DFT results

## ZrTiCN (P4mm)
DFT (r2SCAN) results
volume: 11.3 Å^3/atom

## NbHfSrNaO6 (P4/nmm)
MACE-MPA-0 (machine-learned potential) results
enthalpy of formation: -3.03 eV per atom

## ZrLaN2 (R-3m)
SG4 results
mean density of states in a window of roughly ±0.2 eV centred on EF: 0.265 states/eV per atom
mean Fermi speed: 7.457 10⁵ m/s

## AgAlS2 (Pna21), -1.5% uniaxial strain along [001]
PET-OMAD-S+D3(BJ) (machine-learned potential) results
elastic strain energy: 1.121 meV per atom
axial stress under uniaxial loading (tensile positive): -1.137 GPa

## AlRbP (C2/m), uniaxially strained by -0.8% along [010]
hybrid DFT (HSE06) results
theoretical smallest valence-to-conduction band gap at the same k-point: 1.738 eV
harmonic average of the effective mass of holes over crystal directions: 0.482 m_e
elastic strain energy: 0.381 meV per atom
axial stress under uniaxial loading (tensile positive): -0.579 GPa

## GaScF6 (R-3)
SevenNet-l3i5 (machine-learned potential) results
G_Hill: 31.81 GPa
E_Hill: 64.55 GPa
elastic stiffness coefficient c11: 59.29 GPa
elastic stiffness coefficient c12: -22.05 GPa
elastic stiffness coefficient c13: 17.99 GPa
elastic stiffness coefficient c33: 84.99 GPa

## Cu2AgRu (P2/m), +1.2% biaxial strain parallel to (001)
DFT (r2SCAN) results
mean density of states in a window of roughly ±0.2 eV centred on EF: 0.430 states/eV per atom
mean Fermi speed: 5.114 10⁵ m/s
elastic strain energy: 4.300 meV per atom
mean in-plane stress σ∥ (positive = tensile): 4.139 GPa

## Ta2Al3 (Cmcm), at 15 GPa
EAM (force field) results
remark: doubtful: it relaxed to a cell whose proportions differ from the given one's by over 8%
volume: 16.0 Å^3/atom

## PbAg6Mg5 (Immm)
DFT (r2SCAN) results
bulk modulus K: 67 GPa

## WTaSSe3 (P-3m1), at a pressure of 6 GPa
r²SCAN+D3(BJ) results
lattice parameter a: 3.279 Å
lattice parameter c: 24.27 Å
mass density: 9.314 g/cm³
mean distance to the closest neighbouring atom: 2.496 Å
shortest W–neighbor distance in the first coordination shell: 2.413 Å
d_max from W to its first coordination shell: 2.521 Å

## Ga2Zn6Ag3BO12 (I222), under biaxial strain of +2.25% in the (010) plane, other dimensions fixed
hybrid DFT (HSE06) results
theoretical bandgap: 1.60 eV

## HfNbCGe (P-3m1), -2.4% biaxial strain in the (11-20) plane
DFT (PBEsol) results
volume: 14.4 Å^3/atom